Computed values

WC gives substitutional palladium (Pd_Ir) in Ir (1 of 27 replaced) a mean density of states in a window of roughly ±0.4 eV centred on EF of 0.972 states/eV per atom.
PBEsol predicts that a neutral vacant gallium site (Va_Ga) in hexagonal InGaO3 (30-atom supercell) has an average displacement of first-nearest-neighbor atoms away from the defect site of 0.111 angstrom and a largest displacement magnitude among host-lattice atoms of 0.119 angstrom.
HSE06@PBE gives GeSiO4(100) surface [P21] (13.2-Å-thick slab) a calculated minimum direct band gap of 2.853 eV.
PBEsol predicts that a neutral vacant carbon site (Va_C) in Hf2ZrCN2 [I4/mmm] (30-atom supercell, elemental reference states) (remark: doubtful: it includes the strain energy of another functional's geometry) has a defect formation energy of 1.71 eV.
WC gives HfZr2N3(10-10) surface [P-3m1] (8.4-Å-thick slab) a mean density of states in a window of roughly ±0.2 eV centred on EF of 0.491 states/eV per atom.
PET-OMAD-S (machine-learned potential) gives In5Sb3 [I4/mmm] a bulk elastic modulus of 47 GPa.
PBE gives C54 TiSi2(001) surface [Fddd] (6.4-Å-thick slab) a mean NN distance of 2.546 angstrom, a separation of the film's two opposite outermost atomic planes of 4.326 angstrom and a minimum atomic pair distance r_min of 2.525 angstrom.
PBEsol gives a substitutional aluminum impurity at the silicon site (Al_Si) (site 1 of 5) in SnSi5Ge5C [Pm] (1 of 10 replaced) a cell length a of 6.689 angstrom, a lattice parameter b of 3.795 angstrom, a cell length c of 9.587 angstrom, an average of the 4 shortest interatomic distances from the doping site of 2.390 angstrom and a change in cell volume per atom of 0.411 %.